First-principles data

[r²SCAN+rVV10] CdZnInOF5 (Pca2_1): electron density-of-states effective mass = 0.37 mₑ, DOS effective mass md* for holes = 8.41 mₑ, minimum interband spacing to the next-higher band over near-edge electron states = 0.70 eV, electron effective mass in the lightest direction = 0.35 mₑ, maximum directional electron effective mass = 0.39 mₑ, energy separation between the CBM and the opposite-spin conduction band edge = 0.00 eV
[phonons at Γ and the response to a field (r²SCAN+rVV10)] Ag2CdSiTe3S (Cm): low-frequency dielectric constant used as input to AMSET = 11.2, effective phonon energy for polar optical scattering = 19 meV
[r2SCAN] YBeB (P-6m2), (11-23)-oriented surface: specific surface energy = 1.56 J m-2
[r2SCAN] VTc (Pm-3m): mass per unit volume = 9.10 g/cm3, decomposition energy ΔEd (compound minus competing phases) = -96 meV/atom, cohesive energy of the solid = 5.92 eV per atom, DOS at the Fermi level = 0.32 per eV per atom